Mn1 O6 Y2 Zn1 (C2/m), O_i^× defect, 40-atom supercell, elemental reference states
functional: DFT (r2SCAN)
formation energy: 3.10 eV

TiNbWAl (F-43m), neutral Ti-on-W antisite, 32-atom cell, from the pure elements
functional: DFT (r2SCAN)
formation energy: 0.53 eV

ZrTi7N8 (Cmmm), neutral Ti vacancy (site 2 of 4), 32-atom cell, from the pure elements
functional: AM05
remark: doubtful: it includes the strain energy of another functional's geometry
formation energy: 4.49 eV

In4Se3S (P-3m1), neutral S vacancy, 48-atom cell, from the pure elements
functional: rVV10
formation energy: 2.42 eV

Ca1 Cu4 Rh1 (F-43m), v_Rh^× defect, 24-atom supercell, elemental reference states
functional: optB88-vdW
remark: doubtful: it includes the strain energy of another functional's geometry
formation energy: 0.95 eV

C6 Nb4 Ta1 Ti1 (P1), v_C^× defect (next to 4 Nb and 2 Ta), 36-atom supercell, elemental reference states
functional: hybrid DFT (HSE06)
remark: doubtful: it includes the strain energy of another functional's geometry
formation energy: 0.16 eV

Al1 C2 Ta2 Zr1 (P6_3/mmc), H_i^× defect, 48-atom supercell, elemental reference states
functional: r²SCAN+D3(BJ)-ATM
formation energy: 0.19 eV

Hf2 Ir2 La1 (I4/mmm), Hf_La^× defect, 25-atom supercell, elemental reference states
functional: hybrid DFT (HSE06)
remark: doubtful: it includes the strain energy of another functional's geometry
formation energy: 1.61 eV

Cu3 Pt2 (C2/m), C_i^× defect, supercell of 30 atoms, under copper-rich conditions
functional: MS0
remark: doubtful: it includes the strain energy of another functional's geometry
formation energy: 2.44 eV

BaMg4In8 (C2/m), neutral In vacancy (site 1 of 4), 26-atom cell, from the pure elements
functional: DFT (r2SCAN)
formation energy: 0.83 eV

Au1 Cu3 Sn4 Sr2 (P-4m2), v_Sn^× defect (site 1 of 3), 30-atom supercell, elemental reference states
functional: r²SCAN+SOC
remark: doubtful: it includes the strain energy of another functional's geometry
formation energy: 1.19 eV

Al8 Co1 La2 (P4/mmm), Al_La^× defect, 33-atom supercell, elemental reference states
functional: DFT-PBEsol
formation energy: 2.40 eV

NaMoCl6 (R-3), neutral Cl interstitial, 32-atom cell, from the pure elements
functional: SCAN
remark: doubtful: it includes the strain energy of another functional's geometry
formation energy: 0.67 eV

C4 O1 Zr8 (P-4m2), Zr_i^× defect, 26-atom supercell, elemental reference states
functional: DFT-PBEsol
formation energy: 4.80 eV

ordered CdS0.2Te0.8 (Cm), Cu_i^× defect, 30-atom supercell, elemental reference states
functional: SevenNet-l3i5+D3(BJ) (machine-learned potential)
formation energy: 1.00 eV

KInW2O8 (P-3m1), neutral O vacancy (3-fold site), 36-atom cell, from the pure elements
functional: DFT-PBEsol
formation energy: 4.38 eV

Au1 Ga1 Te2 (P1), Au_Ga^× defect (next to 1 Au and 4 Te), 32-atom supercell, elemental reference states
functional: N12
remark: doubtful: it includes the strain energy of another functional's geometry
formation energy: 1.31 eV

TiNb2Sb (P42/mmc), neutral Nb vacancy, 32-atom cell, from the pure elements
functional: DFT (r2SCAN)
formation energy: 1.74 eV

Al1 Ta1 Y1 (P4/nmm), Ta_Al^× defect, 24-atom supercell, elemental reference states
functional: hybrid DFT (HSE06)
remark: doubtful: it includes the strain energy of another functional's geometry
formation energy: 2.46 eV

Al1 Ta2 (I4_1/amd), v_Ta^× defect (next to 4 Al and 8 Ta), supercell of 24 atoms, under aluminum-rich conditions
functional: r²SCAN+SOC
remark: doubtful: it includes the strain energy of another functional's geometry
formation energy: 2.51 eV

Br6 I1 K1 (P-1), O_i^× defect, 24-atom supercell, elemental reference states
functional: SevenNet-0 (machine-learned potential)
formation energy: 0.17 eV

Si3 Ti13 (Pmm2), v_Si^× defect (site 1 of 3), supercell of 32 atoms, under silicon-rich conditions
functional: hybrid DFT (HSE06)
remark: doubtful: it includes the strain energy of another functional's geometry
formation energy: 4.27 eV

Cu1 S3 Sr1 Y1 (Cmcm), v_Cu^× defect, 36-atom supercell, elemental reference states
functional: vdW-DF-cx
remark: doubtful: it includes the strain energy of another functional's geometry
formation energy: 1.19 eV

Ag1 In12 Mg3 (P4/mmm), v_In^× defect (site 1 of 5), 32-atom supercell, elemental reference states
functional: hybrid DFT (HSE06)
remark: doubtful: it includes the strain energy of another functional's geometry
formation energy: 0.43 eV